With hybrid DFT (HSE06), we obtain for Br incorporated on the C sublattice in B$_{4}$C in Cm (substitutional site 2a, coordination number 4 with B ligands, mean bond length at the site 1.56 Å) (remark: this charge state isn't settled) a nearest-neighbor Br-B distance (charge state +3) of 1.93 angstrom, an off-centre displacement of the Br atom at charge +3 of 0.42 angstrom, a nearest-neighbor Br-B distance (charge state +2) of 1.93 angstrom, an off-centre displacement of the Br atom at charge +2 of 0.43 angstrom, a nearest-neighbor Br-B distance (charge state 0) of 1.92 angstrom and an off-centre displacement of the Br atom at charge 0 of 0.40 angstrom.